Simulation summary

## cyclo[CH2CHCHCHCHCH] adsorbed on Ru/Si-terminated CsCl-type RuSi(110) precovered with 14.4 Si per nm², 0.97 nm² of surface per periodic cell
rev-vdW-DF2 results
shortest C–Si bond length between adsorbate and surface: 1.91 Å
longest intra-adsorbate C-C bond length: 1.53 Å